Calculated properties

Formula & Space group & Case & Method & Result & experiment \\
\hline
Rb2SnSb2 & Ibam & - & DFT (PBEsol) & volume per atom 42.3 Å³ per atom & - \\
wurtzite MgTe & - & - & GLLB-SC & theoretical minimum direct energy gap 4.625 eV & band gap 3.49 eV (β, wurtzite, direct) \\
CS$_{2}$ & Pnma, No. 62 & at 2 GPa & vdW-DF3-opt2 & volume per atom 21.1 Å³ per atom & - \\
Ni$_{3}$Zn$_{2}$Sn & P-3m1, No. 164 & - & PET-OMat-S (machine-learned potential) & single-crystal elastic constant C44 29.37 GPa; VRH Poisson's ratio 0.406; polycrystalline longitudinal elastic wave velocity v$_{l}$ 4.403 km s⁻¹; v$_{t}$ (polycrystal) 1.748 km s⁻¹; Debye temperature from elastic wave velocities 248.8 K & - \\